DFT results

* β-Ca3Al2N4, (101) surface plane: r2SCAN+rVV10 E_surf 1.34 J m-2